First-principles data

organosilicate glass (SiCOH) with CH3/Si = 1 (Si22C22O33H66 model), reaction Si-CH3 + H2S → Si-SH + CH4 of one molecule with one Si-CH3 bond, a single typical 1.85 Å bond between the attacked Si (bound to 3 O, 1 C) and the leaving C (bound to 3 H, 1 Si, angles to the bond 110°, 111°, 112°) | PBE0-D3(BJ) on r²SCAN+rVV10 geometries (remark: the glass is a bond-switching model) | computed Γ-point band gap of the cell before the molecule is introduced: 7.65 eV | computed reactant-state energy gap of the cell at the Gamma point (molecule alongside): 6.65 eV | computed zone-center band gap of the transition-state supercell: 5.54 eV | computed HOMO–LUMO gap of the product cell at Γ: 6.91 eV
Si0.5Ge0.5(100)-2×1 with one H saturating the dangling bond of each dimer atom, etch step (*Ge)(*Si)GeF2 + HF(g) + H2O(g) → (*Ge)GeF3 + *SiH + H2O(g) (HF breaking the Ge-Si back bond, with H2O as the proton's relay; once the site has reacted with 1 HF), the Ge whose 2.39 Å bond is severed, initially bonded to F (1.75, 1.77 Å), Si (2.39 Å) and Ge (2.43 Å), simulation cell of 1.22 nm² | HSE06-D3(BJ)//r²SCAN+rVV10 with a ωB97M-V cluster correction (remark: not checked against measurements; one random arrangement of the alloy) | ΔE_ads of the co-adsorbed reactant pair (negative if favorable): -0.91 eV | ΔE_rxn with reactants and products at infinite separation: -0.27 eV | energy of reaction from infinitely separated reactants to surface-bound products prior to desorption: -0.48 eV | desorption energy of the gas-phase product: 0.21 eV